First-principles data

1. RhIr2Si2 (P-3m1): r2SCAN meta-GGA ρλ along the worst axis 17.2 ×10⁻¹⁶ Ω m²
2. Hf5Ge4 (P63/mcm): r2SCAN meta-GGA ρλ along the worst axis 30.7 ×10⁻¹⁶ Ω m²
3. SrLaRh5As2 (P4/mmm): r2SCAN meta-GGA ρλ along the worst axis 26.1 ×10⁻¹⁶ Ω m²
4. NiPdCuAl (I-4m2): r2SCAN meta-GGA ρλ along the worst axis 14.6 ×10⁻¹⁶ Ω m²
5. BiScTaO6 (P42nm): r2SCAN meta-GGA ρλ along the worst axis 135 ×10⁻¹⁶ Ω m²
6. LaMg5Ni (Cmcm): r2SCAN meta-GGA ρλ along the worst axis 64.3 ×10⁻¹⁶ Ω m²
7. ScTaRh2 (P4/mmm): r2SCAN meta-GGA ρλ along the worst axis 9.39 ×10⁻¹⁶ Ω m²
8. Hf6IrSe2 (P-62m): r2SCAN meta-GGA ρλ along the worst axis 62.8 ×10⁻¹⁶ Ω m²
9. SrPd2Bi (R-3m): r2SCAN+rVV10 ρλ along the worst axis 48.9 ×10⁻¹⁶ Ω m²
10. YCu5Al7 (Imm2): r2SCAN meta-GGA ρλ along the worst axis 23.5 ×10⁻¹⁶ Ω m²
11. Ru4Rh5 (I4/mmm): r2SCAN meta-GGA ρλ along the worst axis 7.28 ×10⁻¹⁶ Ω m²
12. SrCaAg10 (Pmmm): r2SCAN meta-GGA ρλ along the worst axis 16.1 ×10⁻¹⁶ Ω m²
13. Nb2B3 (Cmcm): r2SCAN meta-GGA ρλ along the worst axis 14.8 ×10⁻¹⁶ Ω m²
14. Mg5Pd2Sn4 (Pbam): r2SCAN meta-GGA ρλ along the worst axis 26.8 ×10⁻¹⁶ Ω m²
15. Eu5Si3O12F (P-1): r2SCAN meta-GGA ρλ along the worst axis 286 ×10⁻¹⁶ Ω m², spin polarization P of the electric current 100 %
16. Mg7Zn3 (P63mc): r2SCAN meta-GGA ρλ along the worst axis 19.1 ×10⁻¹⁶ Ω m²